First-principles data

Calculations on an In atom (with a share of the trapped electrons; neighbours O at 2.14, 2.20, 2.23 and 2.23 Å; nearest metal Zn at 2.58 Å; 1.97 Å from the defect) at an O vacancy with one H 3.0 Å away (charge -1; as H on metal; the missing O was bonded to 1 In, 1 Ga and 1 Zn; the metals nearest to the vacant site are Zn at 1.6 Å, In at 2.0 Å, Ga at 2.5 Å, Zn at 3.1 Å and Zn at 3.5 Å) in melt-quenched amorphous InGaZnO4 (quench rate 270 K/ps) with LAK ΔSCF on r²SCAN geometries (remark: not checked against measurements; a learned potential made the glass; it may ionize in a larger cell; metals trap two of the electrons, and in HSE06 such forms are almost never as stable as charge +1; includes a lasting rearrangement of the glass; without the cell's charged background, about 0.2 eV higher per unit of positive charge) yield an In 3d BE shift vs. mean In BE of the defect-free film of -0.78 eV.

With r²SCAN ΔSCF, we obtain for an In atom (neighbours O at 2.07, 2.14, 2.17, 2.22 and 2.34 Å; H at 1.82 Å; nearest metal In at 3.17 Å; 1.82 Å from the defect) at interstitial H (charge -1; as H on metal; nearest metals In at 1.8 Å, In at 1.9 Å, Zn at 2.2 Å, Zn at 3.5 Å and In at 3.5 Å) in amorphous oxide of In and Zn in the atomic ratio 5:1 (remark: not checked against measurements; a learned potential made the glass; usually not the lowest form at this charge; without the cell's charged background, about 0.2 eV higher per unit of positive charge) an In 3d BE shift vs. mean In BE of the defect-free film of -0.41 eV.

With HSE06 ΔSCF on r²SCAN geometries, we obtain for an In atom (with a share of the trapped electrons; neighbours O at 2.13, 2.14, 2.22 and 2.25 Å; H at 2.33 Å; nearest metal Ga at 2.62 Å; 1.63 Å from the defect) at an O vacancy holding one H (charge -1; as H on metal; the missing O was bonded to 2 In and 1 Ga; nearest metals In at 1.6 Å, Ga at 1.8 Å, In at 2.5 Å, Ga at 3.1 Å and Ga at 3.3 Å) in amorphous oxide of In and Ga in the atomic ratio 1:2 (remark: not checked against measurements; a learned potential made the glass; metals trap two of the electrons, and in HSE06 such forms are almost never as stable as charge +1; without the cell's charged background, about 0.2 eV higher per unit of positive charge) an In 3d BE shift vs. mean In BE of the defect-free film of -0.55 eV.

Calculations on a metal with a share of the trapped electrons at interstitial H (charge -1; with two electrons trapped on metals) in amorphous In-Ga-Zn oxide (In:Ga:Zn = 1:4:1) with HSE06 ΔSCF on r²SCAN geometries (remark: not checked against measurements; a learned potential made the glass; without the cell's charged background, about 0.2 eV higher per unit of positive charge; some sites may ionize in a larger cell; some sites aren't minima in HSE06; most sites include a lasting rearrangement of the glass; most sites are probably less stable than at charge +1) yield a mean shift in In 3d core-electron binding energy (ΔCEBE) across 33 sites where the atom is indium, measured from that element's average in the defect-free film of -0.57 eV, a ΔEB(In 3d) relative to the In average in the defect-free film (minimum of 33 In sites) of -0.99 eV, a highest indium 3d binding-energy shift among the 33 sites occupied by indium, with that element's mean in the defect-free film taken as zero of -0.08 eV, a site-averaged In 3d CLS in 3-fold oxygen coordination (9 sites, site BE minus mean In BE in the defect-free film) of -0.48 eV, a site-averaged In 3d CLS in 4-fold oxygen coordination (16 sites, site BE minus mean In BE in the defect-free film) of -0.60 eV and a site-averaged In 3d CLS in 5-fold oxygen coordination (8 sites, site BE minus mean In BE in the defect-free film) of -0.60 eV.

Calculations on an In atom (with a share of the trapped electrons; neighbours O at 2.09, 2.19 and 2.26 Å; nearest metal Ga at 2.71 Å; 2.02 Å from the defect) at an O vacancy holding one H (charge -1; as H on metal; the missing O was bonded to 4 In; nearest metals In at 2.0 Å, In at 2.5 Å, In at 2.5 Å, Ga at 2.7 Å and In at 3.2 Å) in amorphous oxide with a metal composition of In:Ga:Zn = 10:1:1 with LAK ΔSCF on r²SCAN geometries (remark: not checked against measurements; a learned potential made the glass; it may ionize in a larger cell; metals trap two of the electrons, and in HSE06 such forms are almost never as stable as charge +1; includes a lasting rearrangement of the glass; without the cell's charged background, about 0.2 eV higher per unit of positive charge) yield an In 3d BE shift vs. mean In BE of the defect-free film of -0.58 eV.

With LAK ΔSCF on r²SCAN geometries, we obtain for an In atom (with a share of the trapped electrons; neighbours O at 2.09, 2.14 and 2.19 Å; nearest metal Ga at 3.04 Å; 4.76 Å from the defect) at an O vacancy holding one H (charge -1; as H on metal; the missing O was bonded to 1 In and 2 Zn; nearest metals Zn at 1.8 Å, Zn at 2.0 Å, In at 2.1 Å, In at 3.3 Å and Ga at 3.4 Å) in amorphous oxide with a metal composition of In:Ga:Zn = 3:1:2 (remark: not checked against measurements; a learned potential made the glass; it may ionize in a larger cell; metals trap two of the electrons, and in HSE06 such forms are almost never as stable as charge +1; without the cell's charged background, about 0.2 eV higher per unit of positive charge) an In 3d BE shift vs. mean In BE of the defect-free film of -0.83 eV.

Calculations on H_{i}–In_{Ga} in beta-gallium(III) oxide [C2/m] (charge +1, on the Ga site with 6 O at 1.94 to 2.07 Å, atom: In with 6 O at 2.06 to 2.26 Å, part of the defect) with PBEsol ΔSCF on r²SCAN geometries (remark: such values missed their lab check, which had only other elements) yield an In 3d core-level binding energy shift relative to substitutional In on the Ga site in charge state 0 of 0.68 eV.

With HSE06 ΔSCF on r²SCAN geometries, we obtain for a metal with a share of the trapped electrons at an O vacancy (charge 0) in amorphous oxide of In and Ga in the atomic ratio 3:1 (remark: not checked against measurements; a learned potential made the glass; most sites may ionize in a larger cell; some sites aren't minima in HSE06; some sites include a lasting rearrangement of the glass) a mean shift in In 3d core-electron binding energy (ΔCEBE) across 36 sites where the atom is indium, measured from that element's average in the defect-free film of -0.39 eV, a ΔEB(In 3d) relative to the In average in the defect-free film (minimum of 36 In sites) of -0.77 eV, a highest indium 3d binding-energy shift among the 36 sites occupied by indium, with that element's mean in the defect-free film taken as zero of 0.15 eV, a site-to-site variation (1σ) in the In 3d core-level shift across the 36 sites where the atom in question is In of 0.21 eV, a site-averaged In 3d CLS in 3-fold oxygen coordination (5 sites, site BE minus mean In BE in the defect-free film) of -0.32 eV and a site-averaged In 3d CLS in 4-fold oxygen coordination (17 sites, site BE minus mean In BE in the defect-free film) of -0.41 eV.

Calculations on an In atom (with a share of the trapped electrons; neighbours O at 2.10, 2.10, 2.21, 2.32 and 2.33 Å; nearest metal In at 2.89 Å; 2.29 Å from the defect) at an O vacancy (charge 0; the missing O was bonded to 3 In and 1 Zn; nearest metals In at 1.8 Å, Zn at 2.1 Å, In at 2.3 Å, In at 2.3 Å and Ga at 3.3 Å) in amorphous oxide with a metal composition of In:Ga:Zn = 2:1:1 with r²SCAN ΔSCF (remark: not checked against measurements; a learned potential made the glass) yield an In 3d BE shift vs. mean In BE of the defect-free film of -0.27 eV.

With HSE06 ΔSCF on r²SCAN geometries, we obtain for an In atom (with a share of the trapped electrons; neighbours O at 2.14, 2.16, 2.19, 2.22 and 2.29 Å; nearest metal In at 2.86 Å; 2.12 Å from the defect) at an O vacancy (charge 0; the missing O was bonded to 4 In; nearest metals In at 1.9 Å, In at 2.1 Å, In at 2.3 Å, In at 2.8 Å and In at 3.9 Å) in amorphous In2O3 (remark: not checked against measurements; a learned potential made the glass; the structure isn't a minimum in HSE06; it may ionize in a larger cell) an In 3d BE shift vs. mean In BE of the defect-free film of -0.26 eV.

Calculations on an In atom (with a share of the trapped electrons; neighbours O at 2.09, 2.13 and 2.19 Å; nearest metal Zn at 2.59 Å; 1.83 Å from the defect) at an O vacancy (charge 0; the missing O was bonded to 2 In, 1 Ga and 1 Zn; nearest metals In at 1.8 Å, Zn at 1.9 Å, In at 2.3 Å, Zn at 3.2 Å and Ga at 3.2 Å) in amorphous oxide with a metal composition of In:Ga:Zn = 1:3:2 with LAK ΔSCF on r²SCAN geometries (remark: not checked against measurements; a learned potential made the glass; includes a lasting rearrangement of the glass) yield an In 3d BE shift vs. mean In BE of the defect-free film of -0.62 eV.

Calculations on an In atom (neighbours O at 2.08, 2.08, 2.15, 2.23 and 2.25 Å; nearest metal Ga at 2.91 Å; 2.35 Å from the defect) at an O vacancy (charge +2; the missing O was bonded to 2 In and 1 Zn; nearest metals In at 2.3 Å, In at 2.5 Å, Zn at 2.8 Å, Ga at 2.9 Å and Ga at 3.0 Å) in amorphous oxide with a metal composition of In:Ga:Zn = 2:1:3 with LAK ΔSCF on r²SCAN geometries (remark: not checked against measurements; a learned potential made the glass; without the cell's charged background, about 0.2 eV higher per unit of positive charge) yield an In 3d BE shift vs. mean In BE of the defect-free film of 0.24 eV.

With HSE06 ΔSCF on r²SCAN geometries, we obtain for an In atom (with a share of the trapped electrons; neighbours O at 2.08, 2.15, 2.19 and 2.35 Å; nearest metal In at 2.93 Å; 2.26 Å from the defect) at interstitial H (charge -1; as a hydroxyl; nearest metals Zn at 2.2 Å, In at 2.3 Å, In at 2.4 Å, In at 2.6 Å and Zn at 2.7 Å) in amorphous oxide of In and Zn in the atomic ratio 2:1 (remark: not checked against measurements; a learned potential made the glass; it may ionize in a larger cell; metals trap two of the electrons, and in HSE06 such forms are almost never as stable as charge +1; includes a lasting rearrangement of the glass; without the cell's charged background, about 0.2 eV higher per unit of positive charge) an In 3d BE shift vs. mean In BE of the defect-free film of -0.75 eV.

Calculations on an In atom (neighbours O at 2.09, 2.11, 2.25 and 2.35 Å; H at 1.73 Å; nearest metal In at 3.15 Å; 1.73 Å from the defect) at an O vacancy with one H 2.5 Å away (charge -1; as H on metal; the missing O was bonded to 3 In; the metals nearest to the vacant site are In at 1.6 Å, In at 1.9 Å, In at 2.2 Å, Ga at 3.2 Å and In at 3.5 Å) in amorphous oxide of In and Ga in the atomic ratio 1:1 with LAK ΔSCF on r²SCAN geometries (remark: not checked against measurements; a learned potential made the glass; metals trap two of the electrons, and in HSE06 such forms are almost never as stable as charge +1; without the cell's charged background, about 0.2 eV higher per unit of positive charge) yield an In 3d BE shift vs. mean In BE of the defect-free film of -0.31 eV.

Calculations on an In atom (with a share of the trapped electrons; neighbours O at 2.13, 2.23, 2.25 and 2.53 Å; nearest metal In at 2.96 Å; 1.79 Å from the defect) at an O vacancy (charge 0; the missing O was bonded to 4 In; nearest metals In at 1.8 Å, In at 2.1 Å, In at 2.2 Å, In at 2.8 Å and In at 3.5 Å) in amorphous oxide with a metal composition of In:Ga:Zn = 4:1:1 with LAK ΔSCF on r²SCAN geometries (remark: not checked against measurements; a learned potential made the glass; includes a lasting rearrangement of the glass) yield an In 3d BE shift vs. mean In BE of the defect-free film of -0.24 eV.

With LAK ΔSCF on r²SCAN geometries, we obtain for an In atom (neighbours O at 2.08, 2.15, 2.24 and 2.31 Å; H at 1.76 Å; nearest metal Zn at 2.95 Å; 1.76 Å from the defect) at interstitial H (charge -1; as H on metal; nearest metals In at 1.8 Å, Zn at 2.5 Å, Zn at 2.6 Å, Zn at 2.7 Å and Zn at 3.2 Å) in amorphous oxide of In and Zn in the atomic ratio 1:3 (remark: not checked against measurements; a learned potential made the glass; usually not the lowest form at this charge; without the cell's charged background, about 0.2 eV higher per unit of positive charge) an In 3d BE shift vs. mean In BE of the defect-free film of -0.31 eV.